Calculations on Bi4Sr8OF2 (I4/mmm) with r²SCAN yield a formation energy of -2.0 eV/atom.
With r²SCAN, we obtain for Au4Sr2Na (P-1) a magnetic moment of 0.0 μB/atom.
Calculations on Ca5BaO6 (C2/m) with r²SCAN yield a shear modulus of 65 GPa and a Young's modulus of 162 GPa.
When Tb (hcp, P63/mmc) is measured, the work function is 3.09 eV (photoelectric). Calculations on the (20-21) surface plane of Tb (P6_3/mmc) with r2SCAN+rVV10 yield a work function of 3.3 eV.
With r²SCAN, we obtain for MgPdF6 (R-3) an electronic permittivity by r2SCAN of 2.80.
Calculations on rock-salt HoSe (Fm-3m) with phonons alone in r2SCAN, at 300 K yield a mean free path of electrons at 300 K in r2SCAN, with any correction for spin-orbit coupling of 3.0 nm and a phonon-limited resistivity at 300 K in r2SCAN, with any correction for spin-orbit coupling of 36.14 μΩ cm.
Calculations on the (11-23) surface plane of Al5Ag12Sr2 (R-3m) with r²SCAN yield a surface energy of 1.0 J/m2.
Calculations on ordered Sr0.75Ca0.25HfO3 (Pm) with HSE yield a computed band gap of 5.9 eV.
Calculations on the (321) surface plane of Sn7Os3 (Im-3m) with r²SCAN yield a surface energy of 1.2 J/m2.
With r²SCAN, we obtain for GaGeO3 (P-31m) a density of 5.08 g/cm³, an energy above competing phases of 44 meV/atom and a cohesive energy of 4.87 eV/atom.
Experiment gives ZrCaO3 (Pnma) a static permittivity of 28 (perovskite, ceramic). Calculations on orthorhombic perovskite ZrCaO3 with r2SCANh yield a static dielectric constant of 36.
With r²SCAN, we obtain for Ni3MgO6 (P-1) a density of 4.85 g/cm³, an energy above competing phases of 34 meV/atom and a cohesive energy of 4.66 eV/atom.
With r2SCAN with the coupling to phonons, we obtain for Ga3Ni2 (P-3m1) a Sommerfeld coefficient γ in r2SCAN, with any correction for spin-orbit coupling of 3.72 mJ/(mol K²).
Calculations on CaZn2P2 (P-3m1) with G₀W₀@r2SCAN, with spin-orbit coupling where it matters, averaged at 300 K, over all directions yield a mean hole mass by G0W0 of 0.452 mₑ.
Calculations on ZnRh6Zr (P4/mmm) with G₀W₀@r2SCAN yield a lifetime of electrons at 2 eV by G0W0 of 6.3 fs, an inelastic mean free path of electrons at 2 eV by G0W0 of 3.0 nm, an inelastic mean free path of electrons at 5 eV by G0W0 of 1.6 nm, a lifetime of holes at 2 eV by G0W0 of 2.7 fs and an inelastic mean free path of holes at 2 eV by G0W0 of 0.8 nm.
Calculations on La2O4 (C2/m) with HSE yield a computed least direct gap of 5.44 eV.